DFT results

We ran r2SCAN-L on V_Hf^{0} (next to 3 Ge and 10 Hf) in Hf3Ge (space group P1) (32-atom supercell, Hf-rich conditions) (remark: doubtful: it includes the strain energy of another functional's geometry) and found that its E_f is 2.9 eV.
We ran DFT (r2SCAN) on a neutral Ag vacancy in Cs4Ag2PBi (space group Amm2) (32-atom cell, from the pure elements) and found that its E_f is 1.2 eV.
When Ca_Ru^{0} in CaLa2RuO6 (space group P21/c) (40-atom supercell, elemental reference states) is calculated with BEEF-vdW (remark: doubtful: it includes the strain energy of another functional's geometry), the E_f is -3.2 eV.
We ran DFT (r2SCAN) on Sr_i^{0} in Sr3Au4Al2 (space group C2/m) (27-atom supercell, elemental reference states) and found that its E_f is 1.8 eV.
We ran DFT (r2SCAN) on V_Ni^{0} in MoNiB2 (space group P21/m) (32-atom supercell, elemental reference states) and found that its E_f is 1.5 eV.
We ran MS0 on Mg_i^{0} in MgCd2S2Se (space group Cm) (36-atom supercell, elemental reference states) (remark: doubtful: it includes the strain energy of another functional's geometry) and found that its E_f is 1.3 eV.
When Al_Hf^{0} in HfCu2Al (space group P63/mmc) (32-atom supercell, elemental reference states) is calculated with DFT (PBEsol), the E_f is 1.3 eV.
When Bi_Te^{0} (site 6 of 7) in Bi5SbSe2Te7 (space group P1) (30-atom supercell, elemental reference states) is calculated with r2SCAN+D3(BJ), the E_f is 1.4 eV.
When Xe_i^{0} in YRhAu2 (space group I-4m2) (32-atom supercell, elemental reference states) is calculated with DFT (PBEsol) (remark: doubtful: a label or description may not fit the structure that was computed), the E_f is 7.7 eV.
We ran MS0 on V_Rh^{0} (next to 6 Rh and 8 Sc) in Sc4Rh5In (space group P4/mmm) (40-atom supercell, elemental reference states) (remark: doubtful: it includes the strain energy of another functional's geometry) and found that its E_f is 2.7 eV.
When Va_N^{0} (site 3 of 3) in Ta3V2N5 (space group P-6m2) (40-atom supercell, elemental reference states) is calculated with DFT (PBEsol), the E_f is 4.8 eV.
When V_Mg^{0} in MgAu2O4 (space group C2/c) (28-atom supercell, elemental reference states) is calculated with hybrid DFT (HSE06) (remark: doubtful: it includes the strain energy of another functional's geometry), the E_f is 8.9 eV.
When a neutral Ga vacancy in TiIrRhGa (space group I-4m2) (32-atom cell, from the pure elements) is calculated with DFT (r2SCAN), the E_f is 2.9 eV.
When V_Zn^{0} in CuZn2P2O8 (space group P-1) (26-atom supercell, elemental reference states) is calculated with r2SCAN+D4 (remark: doubtful: it includes the strain energy of another functional's geometry), the E_f is 6.0 eV.
We ran hybrid DFT (HSE06) on a neutral Te vacancy in TaMoSe3Te (space group Pmm2) (24-atom cell, from the pure elements) (remark: doubtful: it includes the strain energy of another functional's geometry) and found that its E_f is 2.1 eV.
When P_i^{0} in Zr3Pd4P4 (space group Immm) (33-atom supercell, elemental reference states) is calculated with OFR2 (remark: doubtful: it includes the strain energy of another functional's geometry), the E_f is 1.1 eV.